Cl-doped wurtzite CdS (P6₃mc) with Cl on 2.78% of the S sites (5.5×10²⁰ cm⁻³) (neutral dopants in a periodic supercell, lattice constants fixed at the undoped r2SCAN+rVV10 values, without SOC) was studied in TASK on r²SCAN geometries (remark: not checked against measurements), where its rigid-band Fermi level above the CBM of the pristine host at the same electron density equals 0.822 eV and its rigid-band density of states at the Fermi level of the undoped host at the same electron concentration equals 1.3e+21 per eV per cm³. Al on Si's site near the interface of SiO2 on the polar faces of Al0.25Ga0.75N (1.7 Å into the amorphous SiO2 from interface 1, the metal face, (0001), of Al0.25Ga0.75N against SiO2, at a site bonded to 4 O) was studied in HISS (remark: one site in one model; shallow levels aren't counted), where its most stable defect charge state with the Fermi energy at the valence-band maximum of Al0.25Ga0.75N equals 1 e and its most stable defect charge when the Fermi energy is at the bottom of the Al0.25Ga0.75N conduction band equals -1 e. Within RPBE on r²SCAN geometries, Be in solid solution in trinickel silicide (space group Pm-3m, cubic) (chemical potentials bounded by the elemental phases or spontaneous vacancy formation, competing compounds not considered) (remark: not checked against measurements) is found to have an equilibrium activation energy for diffusion by the interstitial mechanism, relative to its most stable site (Ni-rich limit) of 3.17 eV and an equilibrium activation energy for diffusion by the interstitial mechanism, relative to its most stable site (Si-rich limit) of 3.36 eV. The etch reaction 1/2 Al2O3(s) + 3 HCl(g) + 2 CH3CN(g) → AlCl3(CH3CN)2(g) + 1.5 H2O(g) of bulk Al2O3 (space group R-3c) was studied in RPBE//r²SCAN+rVV10 (remark: only r2SCAN+rVV10 has a lab check's verdict), where its overall reaction energy per removed atom equals -0.60 eV. Within r²SCAN+rVV10, one N atom on free-standing graphene with a divacancy whose 4 rim atoms each carry one H (at the transition state for passing through) is found to have a d_⊥ from the sheet midplane of 1.05 Å, a Bader charge on N of -0.72 e, a local magnetic moment of N (PAW sphere) of 0.07 μB, a minimum guest-to-sheet nitrogen–hydrogen distance r_min of 1.26 Å, a minimum guest-to-sheet nitrogen–carbon distance r_min of 1.44 Å and a maximum atomic displacement Δr_max within the membrane of 0.48 Å. The ligand transfer F* + Sn(acac)2 → acac* + SnF(acac), which hands acac to the added Zr atom (originally bonded to 6 F) on β-ZrF4(100) with one added ZrF4 unit (surface area of 1.54 nm² per cell) was studied in r²SCAN+rVV10 (remark: not checked against measurements; the product has a lower form), where its reaction energy from the separated reactants to the separated products equals -0.20 eV. The hydrogen–iron complex (H_i–Fe_Ga) in beta-gallium oxide (space group C2/m, monoclinic) (ground-state structure at each charge state q) was studied in HSE06 (remark: the supercell may bias an open shell's anisotropy; not checked against measurements), where its P_min (q = +1, E_F at VBM), lowest principal value of the elastic dipole tensor P_ij (P > 0 for expansion) equals 4.5 eV, its elastic dipole tensor, middle principal component, q = +1, E_F at VBM, positive if the defect expands the lattice equals 4.9 eV and its P_max(q = +1, E_F = E_VBM), largest eigenvalue of the elastic dipole tensor (positive = expansion) equals 6.1 eV. Within r²SCAN on PBEsol geometries, randomly distributed substitutional Ta on Ir sites in iridium (space group Fm-3m, cubic) (concentration of 2.9 per 100 host sites) is found to have an approximate percentage of the projected density of states at E_F on Ir atoms of 99 % and an approximate percentage of the projected density of states at E_F on Ta atoms of 1 %. Within r²SCAN on HSE06 geometries, the zinc–calcium complex (Zn_Al–Ca_Al) in aluminum nitride (charge -1, spin 1/2, about Cs symmetry, nucleus: N with 3 Al at 1.84 to 1.86 Å and 1 Zn at 1.99 Å, 3.08 Å from the atom with the most spin, mean of 2 alike) (remark: in a test radical the isotropic part was over 25% off the all-electron value) is found to have an isotropic hyperfine parameter A_iso of ¹⁴N of 2.64 MHz and a ¹⁴N dipolar HFCC A_dip (A∥ = A_iso + 2A_dip) of 2.01 MHz. CdTe (space group F-43m) (in compression along [110], other stresses relaxed) was studied in r2SCAN, where its energy increase ΔE over the unstrained state at 0.8% compressive strain equals 0.3 meV per atom, its energy increase ΔE over the unstrained state at 2% compressive strain equals 1.8 meV per atom, its energy increase ΔE over the unstrained state at 4% compressive strain equals 7.4 meV per atom, its energy increase ΔE over the unstrained state at 6% compressive strain equals 17.3 meV per atom, its energy increase ΔE over the unstrained state at 8% compressive strain equals 31.7 meV per atom and its energy increase ΔE over the unstrained state at 10% compressive strain equals 51.2 meV per atom. Mo–N bond cleavage in MoO2(OH)-NHMoO2OH (a cluster model of the oxidized molybdenum nitride surface) by F⁻ in aqueous solution (microsolvated by 3 extra waters, 1 mol/L etchant, metal binds the entering ligand first) was studied in B3LYP-D4/C-PCM (remark: this method missed its lab check; the metal has fewer neighbors than in many solids, so may react far more easily than its film; the metal may hold too few waters; ωB97M-V's barriers on metals are below measured ones; forms with a further bridge, which can be much lower, were left out), where its Gibbs energy change at 25 °C on going from the structure at the foot of the ωB97M-V barrier to the one at its top equals 5.8 kJ mol⁻¹. The vacancy–scandium complex (V_Mg–Sc_Mg) in magnesium oxide (charge 0, spin 1/2, about Cs symmetry, nucleus: O with 5 Mg at 2.00 to 2.06 Å, 3.06 Å from the atom with the most spin, mean of 2 alike) was studied in PBEsol on HSE06 geometries (remark: HSE06, which gave the structure, may spread the hole too far), where its ¹⁷O Fermi contact term equals -2.60 MHz, its axial component of the ¹⁷O hyperfine tensor, (A∥ − A_iso)/2 equals -9.51 MHz, its e²qQ/h for ¹⁷O equals 0.99 MHz and its net spin within the atom's Voronoi cell equals 0.063 electrons.